Simulation summary

crystal; case; theory; remark; weakening of adsorption relative to the clean surface (positive if weaker) [eV]
atomic H adsorbed on Mo(110) precovered with 2.3 C6H6 per nm²; 1.75 nm² cell; optB88-vdW//rev-vdW-DF2; "the same calculation in rev-vdW-DF2 missed its lab check on clean surfaces; the clean surface's cell may differ in width"; 0.02
atomic Ru adsorbed on Ru(0001) precovered with 1.9 C6H6 per nm²; lateral cell area: 1.59 nm²; r2SCAN+rVV10//rev-vdW-DF2; "the same calculation in rev-vdW-DF2 missed its lab check on clean surfaces; the clean surface's cell may differ in width"; 0.24
Rh(C2H4)2Cp adsorbed on Rh(111) precovered with 5.7 NH per nm²; lateral cell area: 1.57 nm²; RPBE//rev-vdW-DF2; "the same calculation in rev-vdW-DF2 missed its lab check on clean surfaces; it binds differently on the clean surface"; -0.08
Ir(acac)3 adsorbed on Ir(111) precovered with 1.9 acac per nm²; 1.61 nm² cell, acac: acetylacetonate; optB88-vdW//rev-vdW-DF2; "the same calculation in rev-vdW-DF2 missed its lab check on clean surfaces; it binds differently on the clean surface"; 0.78